Simulation summary

Compound, Space group, System, Method, ⁶⁹Ga quadrupole coupling constant [MHz], ∫(ρ↑ − ρ↓) dV over the atom's Voronoi cell [electrons]
wurtzite GaN, P6₃mc, "Li–Mg defect pair (Li_Ga–Mg_Ga), charge -1, spin 1, about Cs symmetry, nucleus: Ga with 4 N at 1.90 to 1.96 Å, 3.93 Å from the atom with the most spin, mean of 2 alike", PBEsol on HSE06 geometries, 15.5, -0.002
β-Ga₂O₃, C2/m, "Al–Ti defect pair (Al_Ga–Ti_Ga), charge 0, spin 1/2, on the Ga site with 6 O at a mean 2.00 Å and the Ga site with 6 O at a mean 2.00 Å, about C1 symmetry, nucleus: Ga with 6 O at 1.93 to 2.08 Å, 3.08 Å from the atom with the most spin", r2SCAN on HSE06 geometries, 7.27, 0.011